RPBE predicts that BaZrSb$_6$ [C2/m, #12] (+2.4% biaxial strain in the (001) plane) (remark: doubtful) has an electronic DOS in a window of about ±0.2 eV centered on the Fermi energy of 0.274 states/eV per atom.
LDA gives TaMoS$_3$Te [P3m1, #156] an electronic DOS in a window of about ±0.2 eV centered on the Fermi energy of 0.458 states/eV per atom.
LDA predicts that IrCo$_2$ [P$\bar{3}$m1, #164] (remark: not the ground state) has an electronic DOS in a window of about ±0.2 eV centered on the Fermi energy of 1.414 states/eV per atom, an avg. Fermi velocity v$_F$ of 3.119 10⁵ m/s, a spin polarization near the Fermi level of -10.35 % and a highest spin moment of any atom of 1.351 μ_B.
vdW-DF-C09 gives Ag3Cu3Sn2 [Pmm2] an electronic DOS in a window of about ±0.2 eV centered on the Fermi energy of 0.272 states/eV per atom.